Calculated properties

HSE06 predicts that the (010) facet of MnCr₂TeO₈ (space group No. 65) (9.6 Å slab) (remark: not the ground state) has a valence band maximum below the vacuum level of 7.55 eV.
vdW-DF-cx gives the (001) surface of NbMoSi (space group Pnma) (4.0 Å film) (remark: doubtful: it includes the strain energy of another functional's geometry) a surface energy per unit area of 2.88 J m-2.
r2SCAN predicts that a film with its surfaces parallel to the (001) planes of WCr (roughly 13 Å in thickness, a {110} face of the cubic parent, outermost chromium substituted with manganese) (remark: doubtful) has a calculated energy gap of 0.00 eV.
PBEsol predicts that a neutral vacancy on the zinc sublattice (V_Zn) (site 4 of 5) in Be₂Zn₅S₄Se₃ (space group No. 160) (56-atom cell, chemical potentials of the pure elements) (remark: doubtful) has a defect formation enthalpy ΔH_f of 2.81 eV.
rVV10 gives NbCoTe2 (space group P3m1) an effective mass of electrons of 0.82 m_e.
PBEsol gives an atomically thin sheet of MgSnAt₄ an EA of 3.50 eV.
r2SCAN gives ordered ZrS₁.₇₅Se₀.₂₅ (space group No. 8) (remark: doubtful: it includes the strain energy of another functional's geometry) a formation energy of -1.80 eV/atom.
PBEsol gives the (11-20) surface of CoAl (space group P3m1) (6.7 Å film) a magnetic moment of 0.57 μ_B/atom.
HSE12 predicts that a neutral vacancy on the oxygen sublattice (V_O) in lutetium oxyselenide (space group No. 194) (30-atom simulation cell) has a calculated largest eigenvalue gap in the neighborhood of the Fermi level of 2.063 eV and a calculated HOMO-LUMO energy gap ΔE_HL of 2.063 eV.
PET-OMat-S (machine-learned potential) predicts that the (112̄0) facet of UCu₂P₂ (space group No. 164) (7.7 Å slab) has a surface energy per unit area of 1.17 J m-2.
LDA gives AlIn2GaSe2S2 (space group Cm) (remark: doubtful: it includes the strain energy of another functional's geometry) a formation energy of -0.59 eV/atom.
PBEsol predicts that a Rb substitutional on K in FrKCl2 (space group No. 166) (1 in 7) has a calculated largest eigenvalue gap in the neighborhood of the Fermi level of 4.512 eV and a calculated HOMO-LUMO energy gap ΔE_HL of 4.512 eV.